Computed values

Within r2SCAN ΔSCF on r2SCAN+rVV10 geometries, a surface Hf atom (bonded to 6 O, and to O of the adsorbate; 1.7 Å below the adsorbate-free surface's top heavy atom; one of 3 alike) beside intact adsorbed dicobalt hexacarbonyl tert-butylacetylene on hydroxylated (-111) surface of monoclinic HfO2 with 2.3 terminal and 2.3 bridging OH groups per nm² (adsorbed at an areal density of 0.76/nm²) (remark: its lab check passed, but had no case like this; less sure for a transition metal in a compound) is found to have an initial-state term of ΔE_B(Hf 4f7/2) relative to the substrate line of 0.22 eV.

A Hf atom (in C9H17HfN2; bonded to 2 N and 5 C, and to 2 N of the surface) of reacted HfCp(NMe2)3 (split into C9H17HfN2 (on Al and N) and C2H6N (on Al)) on clean (10-10)-oriented AlN surface (adsorbed at an areal density of 0.59/nm²) was studied in r2SCAN ΔSCF on r2SCAN+rVV10 geometries (remark: not checked against measurements; other products may be lower; less sure for a transition metal in a compound), where its initial-state part of the Hf 4f7/2 shift (relative to Hf bonded to 3 N and 5 C in gaseous HfCp(NMe2)3) equals 2.36 eV.